DFT results

Task: estimate the GGA-PBEsol result for a Cu2CoSc3(010) slab in Cmmm (slab thickness = 13.4 Å).
Answer: average nearest-neighbor distance 2.635 Å, vertical distance between the film's topmost and bottommost nuclei 11.00 Å and minimum interatomic distance 2.560 Å

Task: estimate the HISS result for a Ga2ZnPt2(100) slab in P4/mbm (slab thickness = 6.9 Å).
Answer: near-Fermi-level density of states (DOS, window half-width ≈ 0.2 eV) 0.229 states/eV per atom

Task: estimate the MACE-MPA-0 (machine-learned potential) result for an AlTi(010) slab in Pmma (slab thickness = 13.5 Å).
Answer: γ_surf 1.5 J/m2

Task: estimate the rVV10 result for a 2D form of ZrHf4S8Te2 in C2/m (thickness of 2 layers).
Answer: near-Fermi-level density of states (DOS, window half-width ≈ 0.2 eV) 0.155 states/eV per atom

Task: estimate the r2SCAN+D3(BJ) result for HfZr2S6 in P-31m (remark: doubtful).
Answer: electron band mass 0.66 m_e

Task: estimate the HSE result for the (010) surface of CsAuSe3 in C2/c (13.1 Å film).
Answer: calculated band gap 2.3 eV

Task: estimate the HSE result for an In2Pd4La(101) slab in I4/mmm (slab thickness = 8.7 Å).
Answer: calculated band gap 0.0 eV

Q: What does DFT-LDA give for PdCrV2 in Ama2?
A: The near-Fermi-level density of states (DOS, window half-width ≈ 0.4 eV) is 1.420 states/eV per atom and the maximum atom-resolved spin moment is 0.000 μB.

Task: estimate the SG4 result for a K2NiF4-type Ca2SiO4(100) slab in I4/mmm (slab thickness = 8.9 Å).
Answer: E_vac − E_CBM 1.4 eV

Task: estimate the HSEsol result for a Sn2Nb(100) slab in I4/mmm (slab thickness = 3.6 Å).
Answer: near-Fermi-level density of states (DOS, window half-width ≈ 0.2 eV) 0.772 states/eV per atom

Q: What does GGA-PBEsol give for the (101) surface of K2OsO2Cl4 in I4/mmm (16.3 Å film)?
A: The γ_surf is 0.1 J/m2.

Task: estimate the DFT-LDA result for an Al-on-Ge substitution (Al(Ge)) (site 2 of 7) in SnGe6 in Imm2 (1 of 24 replaced) (remark: doubtful: it includes the strain energy of another functional's geometry).
Answer: substitution energy 0.2 eV